Simulation summary

Calculations on Rh3Al4 in P4/mmm with DFT-PBE yield a density ρ of 6.61 g/cm³, an atomization energy per atom of 5.32 eV per atom and a D(E_F) of 0.38 per eV per atom. Calculations on LiYMgNiAl2 in Cmcm with DFT-PBE yield a formation enthalpy of -0.41 eV per atom. Calculations on CaPdSi3 in #107 with DFT (r2SCAN) yield a density ρ of 4.36 g/cm³, an atomization energy per atom of 4.56 eV per atom and a D(E_F) of 0.29 per eV per atom. With DFT (r2SCAN), we obtain for SrPd2P2 in #139 a density ρ of 6.82 g/cm³, an atomization energy per atom of 4.26 eV per atom and a D(E_F) of 0.36 per eV per atom. Calculations on SrCdHf2O6 in #146 with hybrid DFT (HSE06) yield a computed E_gap of 5.19 eV. Calculations on ZrTaOs2Si2 in #31 with DFT-PBE yield a density ρ of 12.55 g/cm³, a decomposition energy (negative if stable) of 19 meV atom⁻¹, an atomization energy per atom of 7.40 eV per atom and a D(E_F) of 0.48 per eV per atom. With r2SCAN+rVV10, we obtain for K2PdP2 in Cmcm a density ρ of 3.41 g/cm³, an atomization energy per atom of 3.10 eV per atom and a D(E_F) of 0.526 per eV per atom. Measurements on K2PdP2 (Cmcm) find a density of 3.142 g/cm³ (K2PdAs2 type, X-ray). With DFT (r2SCAN), we obtain for V4H7 in #215 a density ρ of 4.90 g/cm³, a decomposition energy (negative if stable) of 54 meV atom⁻¹, an atomization energy per atom of 3.41 eV per atom and a D(E_F) of 0.41 per eV per atom. With DFT (r2SCAN), we obtain for Na3PdH5 in P4/mbm a V/N of 12.1 Å³ per atom. With DFT (r2SCAN), we obtain for Er3NiSi5 in #189 a V/N of 17.2 Å³ per atom. With HSE06+D3, we obtain for rhombohedral perovskite BiAlO3 a formation enthalpy of -2.20 eV per atom. With r2SCAN+U, we obtain for Mn2O(SO4) in #12 a V/N of 13.9 Å³ per atom.